DFT results

silicon (Si) (Fd-3m), cleavage through a sheet of As on Si sites in the (111) plane, As areal density 3.9 nm⁻², i.e. 1 per 2 in-plane primitive cells, uncharged cell, interlayer spacing 2.36 Å at the cut | HSE06 on r²SCAN geometries (remark: not checked against measurements; may depend on the slab's thickness; less certain, as the guest may lift the face's reconstruction) | change in relaxed ideal work of fracture per As atom (energy at the new surface minus that in the bulk, negative if embrittling): -1.91 eV | relative change in relaxed W_sep vs. the pure crystal: -39.1 % | relaxed W_sep (total for the two surfaces): 1.864 J m⁻²